[PBEsol] Ag3Cd in Pm-3m, on the lattice of Ag3In: lowest optical phonon at the zone centre (negative if imaginary) = 101.5 cm⁻¹